Simulation summary

crystal & symmetry & case & theory & remark & frequency of the lowest Γ-point optical mode (negative values denote imaginary frequencies) [1/cm] \\
\hline
monoclinic ordered Ge0.25Si0.75 & C2 & (001) plane strained biaxially by -3% & MACE-MPA-0 (machine-learned potential) & - & 82.21 \\
trigonal S & P3_121 & - & LDA & doubtful: it relaxed to a cell whose proportions differ from the given one's by over 8% & 177.1 \\
hexagonal GaInSSe & P-6m2 & - & PET-MAD-S 1.6+D3(BJ) (machine-learned potential) & - & 22.02 \\
tetragonal GaLi2Pb & P4/mmm & - & PET-OMAD-S (machine-learned potential) & - & -38.90 \\